First-principles data

monoclinic HfO2, space group P21/c, with Ge substituted on 18.8% of the cation sublattice (cell and ions relaxed to zero stress, single Hf26Ge6O64 SQS cell) was studied in HSE06 on r2SCAN+rVV10 geometries (remark: not checked against measurements; the monoclinic phase is strongly distorted), where its calculated band gap (counting any defect levels) equals 5.31 eV. Within HSE06 on r2SCAN+rVV10 geometries, monoclinic ZrO2, space group P21/c, with Ge substituted on 25% of the cation sublattice (cell and ions relaxed to zero stress, single Zr24Ge8O64 SQS cell) (remark: not checked against measurements; the monoclinic phase is strongly distorted) is found to have a calculated band gap (counting any defect levels) of 5.04 eV. polar orthorhombic (Pca21) HfO2 with Sr on 6.25% of the cation sites and compensating vacancies on 3.12% of the O sites ((111) film at +2% biaxial strain, one quasi-random Hf30Sr2O62 cell) was studied in HSE06 on r2SCAN+rVV10 geometries (remark: not checked against measurements; the polar phase is strongly distorted), where its calculated band gap (counting any defect levels) equals 5.54 eV. Within HSE06 on r2SCAN+rVV10 geometries, orthorhombic Pca2₁ ZrO2 ((001) film, in-plane biaxial strain -2%, best (lowest) unconstrained path found for reversing P in 32 f.u.) is found to have a calculated band gap (at the transition state) of 5.54 eV. Within r2SCAN, baddeleyite-type (P21/c) ZrO2 with 12.5% V substitution and 3.12% charge-compensating vacancies, both as a share of cation sites (cell and ions relaxed to zero stress, single Zr27V4O64 SQS cell) (remark: not checked against measurements) is found to have a calculated band gap (counting any defect levels) of 2.52 eV. Within HSE06 on r2SCAN+rVV10 geometries, TiO2 (anatase, 8 f.u.) with 2 of the Ti sites occupied by B and 1 of the O sites vacant (most favorable arrangement found, P1 symmetry, no external stress) (remark: not checked against measurements; the anatase cell is probably only metastable) is found to have a calculated band gap of 3.72 eV. Within HSE06 on r2SCAN+rVV10 geometries, ZrO2 in the tetragonal P42/nmc structure with Co replacing 3.12% of the cations, charge-balanced by vacancies on 1.56% of the O sites (cell and ions relaxed to zero stress, single Zr31CoO63 SQS cell) (remark: not checked against measurements) is found to have a calculated band gap (counting any defect levels) of 4.55 eV. Within HSE06 on r2SCAN+rVV10 geometries, anatase TiO2 with 1 Ti replaced by Sn in a supercell of 8 formula units (pseudomorphic (101) layer, biaxial strain ε_∥ = -2%, sp. gr. Cm) (remark: not checked against measurements) is found to have a calculated band gap of 3.77 eV.